Computed values

When orthorhombic Co-Cu compound Co₃Cu (space group No. 59) is calculated with DFT-LDA, the magnetization M is 1.20 μB/atom.
We ran AM05 on Cu2ZnGeTe2Se2 (space group Fmm2) (remark: doubtful: it includes the strain energy of another functional's geometry) and found that its E_f is -0.12 eV/atom.
When the Bi_Te⁰ defect (3-fold site) in a sheet of Bi₂Sb₂Se₃Te₃ (20-atom host supercell) is calculated with hybrid DFT (HSE06), the total spin magnetic moment of the cell is 1 μB and the maximum atom-resolved spin moment is 0.227 μB.
We ran hybrid DFT (HSE06) on TlCdSbCl6 (space group P312) and found that its computed max. energy gap near EF is 3.762 eV and its computed energy separation between the highest filled and lowest empty states is 3.762 eV.